formula & method & remark & Evf of Ag [eV] & self-interstitial formation energy E_f^SIA of Ag [eV] \\
\hline
Ag self-diffusion along the Σ5 (310)[001] symmetric tilt boundary in fcc Ag & RPBE & the same calculation in r2SCAN missed its lab check & 0.42 & 0.27 \\